{"compound": "SiC", "space_group": "P-6m2", "method": "non-SCC DFTB (tight binding)", "energy relative to the P3m1 structure [meV/atom]": 1312}